Q: What does DFT-PBEsol give for Cu₈Ru (I4/mmm) (at 3 GPa)?
A: The DOS near EF (about ±0.2 eV) is 0.678 states/eV per atom.

Q: What does WC give for strontium disilicide (SrSi₂) (P6₃mc) (same cell size and shape as BaSi₂)?
A: The DOS near EF (about ±0.2 eV) is 0.179 states/eV per atom.